Computed values

Formula & Space group & Method & Remark & Formation energy [eV/atom] \\
\hline
TiNb$_3$C$_2$ & P3m1, #156 & DFT (LDA) & - & -0.56 \\
Cs$_2$SrMgBi$_2$ & P$\bar{4}$m2, #115 & AM05 & - & -0.56 \\
YPdZnSi$_2$ & I$\bar{4}$m2, #119 & MACE-MPA-0 (machine-learned potential) & - & -0.73 \\
CdAlSbSe & R3m, #160 & PET-OMat-S (machine-learned potential) & - & -0.42 \\
Sr$_2$CuO$_2$Br & R$\bar{3}$m, #166 & optB88-vdW & - & -2.52 \\
BaCdPb & P6$_3$/mmc, #194 & mBEEF & - & -0.63 \\
In$_5$NP$_3$As & Imm2, #44 & SevenNet-l3i5 (machine-learned potential) & - & -0.10 \\
CrCu$_2$Pd & P4/mmm, #123 & r2SCAN+rVV10 & - & 0.00 \\
VInO2 & R-3m & rMS-RPBEl & doubtful: the cells may be in different spin or electronic states, so their differences needn't come from the stated change & -1.65 \\
ordered ZnS$_{0.2}$Te$_{0.8}$ & I$\bar{4}$, #82 & PBEsol+D3(BJ) & - & -0.42 \\
HfTaNbAu & F$\bar{4}$3m, #216 & DFT-HSE06 & - & -0.04 \\
InGa$_4$Al$_2$P$_7$ & R3m, #160 & DFT-r2SCAN & - & -0.55 \\
BaZnOSe & P63mc & MACE-MPA-0+D3(BJ) (machine-learned potential) & - & -1.86 \\
ordered BaGa$_{0.5}$Al$_{0.5}$ & R3m, #160 & DFT-r2SCAN & - & -0.38 \\
ZnPd$_3$Cu$_4$ & Im$\bar{3}$m, #229 & DFT-r2SCAN & - & -0.16 \\
Y$_2$AsPSe$_8$ & C2, #5 & SevenNet-0+D3(BJ) (machine-learned potential) & doubtful: it relaxed to a cell whose proportions differ from the given one's by over 8% & -0.77 \\